{"formula": "Pt8TaV", "sg": "Cmmm", "xc": "r2SCAN meta-GGA", "density [g/cm3]": 19.54, "average nearest-neighbor distance ⟨dNN⟩ [Å]": 2.733, "cell parameter a [Å]": 3.899, "length of lattice vector b [Å]": 20.05, "cell parameter along the c axis [Å]": 3.899, "average nearest-neighbor distance at the 12-coordinate V site [Å]": 2.730}
{"formula": "Hg3S3Te4Zn4", "sg": "R3m", "xc": "r2SCAN meta-GGA", "density [g/cm3]": 6.369, "average nearest-neighbor distance ⟨dNN⟩ [Å]": 2.532, "cell parameter a [Å]": 4.243, "cell parameter along the c axis [Å]": 73.76, "average nearest-neighbor distance at the 4-coordinate Hg site [Å]": 2.715}